Computed values

| Crystal | Symmetry | measured | Method | Computed band gap [eV] |
|---|---|---|---|---|
| ZrO2 | P42/nmc | band gap = 5.8 eV (tetragonal) | HSE06 hybrid DFT | 5.74 |